| formula | space group | system | theory | Re(ñ) of the film at 248 nm | imaginary part of the film's refractive index at 248 nm |
|---|---|---|---|---|---|
| Ba$_5$La$_{19}$Bi$_3$S$_{29}$ | No. 1 | gap: HSE06, wavelength: 248, period: 100, width: 30, height: 150 | r2SCAN with the gap of HSE06, with independent particles | 2.72 | 1.66 |
| Sc$_4$ZrAu$_5$ | No. 12 | gap: HSE06, wavelength: 248, period: 100, width: 30, height: 150 | r2SCAN, with independent particles | 2.59 | 1.51 |
| Ag2BeSiSe4 | I-42m | gap: HSE06, wavelength: 248, period: 100, width: 30, height: 150 | r2SCAN with the gap of HSE06, with independent particles | 3.15 | 1.12 |
| Ti4V3SbO18 | P1 | gap: HSE06, wavelength: 248, period: 100, width: 30, height: 150 | r2SCAN with the gap of HSE06, with independent particles | 2.97 | 1.67 |